Computed values

Q: What does r2SCANh give for Cu12Hg5Sn6BPSe18S5 [P1]?
A: The density is 6.16 g/cm³ and the energy above competing phases is 50 meV/atom.